Computed values

[rSCAN] ScTa5 (Cmmm, #65): density of states N(E) averaged over approximately E_F ± 0.2 eV = 1.382 states/eV per atom
[hybrid DFT (HSE06)] OsIr7 (Fm-3m, #225): density of states N(E) averaged over approximately E_F ± 0.2 eV = 0.715 states/eV per atom
[HSE12s] Zr2VAl3 (R-3m), -1.2% uniaxial strain along [0001]: density of states N(E) averaged over approximately E_F ± 0.2 eV = 0.400 states/eV per atom, spin polarization near the Fermi level = 25.82 %, largest single-site spin moment (m_max) = 2.261 Bohr magnetons
[DFT (r2SCAN)] Mn7Al2 (P-3m1, #164) (remark: doubtful): density of states N(E) averaged over approximately E_F ± 0.2 eV = 0.658 states/eV per atom, spin polarization near the Fermi level = 9.18 %, largest single-site spin moment (m_max) = 3.668 Bohr magnetons
[DFT (LDA)] LaCoNiP2 (I-4m2), +2% biaxial strain in the (001) plane: density of states N(E) averaged over approximately E_F ± 0.2 eV = 1.050 states/eV per atom, spin polarization near the Fermi level = -17.19 %, largest single-site spin moment (m_max) = 0.401 Bohr magnetons
[DFT (LDA)] Cd4SnSe5 (I4/mmm): density of states N(E) averaged over approximately E_F ± 0.2 eV = 0.199 states/eV per atom
[vdW-DF-cx] V3Mo (Cmcm): density of states N(E) averaged over approximately E_F ± 0.2 eV = 1.338 states/eV per atom
[DFT (LDA)] CaScCo2Pb2 (P-3m1, #164): density of states N(E) averaged over approximately E_F ± 0.2 eV = 0.659 states/eV per atom
[hybrid DFT (HSE06)] MgSc2Ag (Fm-3m), on the lattice of MgY2Ag: density of states N(E) averaged over approximately E_F ± 0.2 eV = 0.712 states/eV per atom, average v_F = 5.326 10⁵ m/s
[OFR2] CuHf2Sb3 (P-4m2): density of states N(E) averaged over approximately E_F ± 0.2 eV = 0.527 states/eV per atom
[HISS+SOC] TaAu5 (C2/m), at 12 GPa: density of states N(E) averaged over approximately E_F ± 0.2 eV = 0.277 states/eV per atom
[hybrid DFT (HSE06)] AuBi (Cmcm, #63): density of states N(E) averaged over approximately E_F ± 0.2 eV = 0.369 states/eV per atom, average v_F = 9.468 10⁵ m/s
[BEEF-vdW] Ca3MgCu2 (P4/mmm, #123), +1% equibiaxial strain in (100), other strain components zero: density of states N(E) averaged over approximately E_F ± 0.2 eV = 0.862 states/eV per atom, strain energy per atom = 0.912 meV atom⁻¹, average of the two in-plane principal stresses (tension taken as positive) = 0.637 GPa
[DFT (LDA)] tantalum digermanide (P4/nmm, #129): density of states N(E) averaged over approximately E_F ± 0.2 eV = 0.386 states/eV per atom
[hybrid DFT (HSE06)] BaPt2Zn2 (I4/mmm, #139), [100]–[001] shear strain: +2.25%: density of states N(E) averaged over approximately E_F ± 0.2 eV = 0.270 states/eV per atom, strain energy per atom = 1.297 meV atom⁻¹, shear stress component = 0.851 GPa
[hybrid DFT (HSE06)] ScRu2GeP (I4mm): density of states N(E) averaged over approximately E_F ± 0.2 eV = 0.269 states/eV per atom, G_VRH = 87.03 GPa, Young's modulus (Voigt–Reuss–Hill average) = 225.9 GPa, elastic tensor component C11 = 314.4 GPa, elastic tensor component C12 = 141.5 GPa, elastic tensor component C13 = 116.5 GPa
[rSCAN] Ti2CdC (P63/mmc): density of states N(E) averaged over approximately E_F ± 0.2 eV = 0.537 states/eV per atom
[hybrid DFT (HSE06)] CaLaSi2 (Amm2, #38): density of states N(E) averaged over approximately E_F ± 0.2 eV = 0.522 states/eV per atom, average v_F = 3.563 10⁵ m/s, G_VRH = 45.76 GPa, Young's modulus (Voigt–Reuss–Hill average) = 111.3 GPa, ν_H = 0.216, v_L (polycrystal) = 5.639 km s⁻¹
[GAM] Sr2Zn3Al5 (P-4m2, #115) (remark: doubtful): density of states N(E) averaged over approximately E_F ± 0.2 eV = 0.433 states/eV per atom
[SCAN+rVV10] Ga3AlN2As2 (Cm, #8): density of states N(E) averaged over approximately E_F ± 0.2 eV = 0.044 states/eV per atom
[optB88-vdW] GaRh3 (I4/mmm, #139): density of states N(E) averaged over approximately E_F ± 0.2 eV = 0.873 states/eV per atom, average v_F = 2.152 10⁵ m/s
[hybrid DFT (HSE06)] TiNi2Ga (P4/mmm): density of states N(E) averaged over approximately E_F ± 0.2 eV = 0.498 states/eV per atom, average v_F = 3.889 10⁵ m/s
[SOGGA] TaWNb2C4 (P3m1, #156): density of states N(E) averaged over approximately E_F ± 0.2 eV = 0.630 states/eV per atom
[r2SCAN+D3(BJ)+SOC] dizirconium carbide (R-3m, #166): density of states N(E) averaged over approximately E_F ± 0.2 eV = 0.540 states/eV per atom, average v_F = 3.964 10⁵ m/s